With ωB97M-V/SMD//B3LYP-D4 with no outer waters, we obtain for aqueous [Pd(C2H8N2)(OH)(H2O)]⁺ (square planar, singlet, ligand bound by 2 amine N; ligand, in any protonation state: ethylenediamine) a q_IAO(Pd) of 0.90 e, an intrinsic atomic orbital charge on the ethylenediamine ligand of 0.60 e, an IAO charge on the water ligand of 0.16 e, an IAO partial charge of the OH ligand of -0.66 e and a partial charge on the most positive H atom from intrinsic atomic orbital analysis of 0.443 e.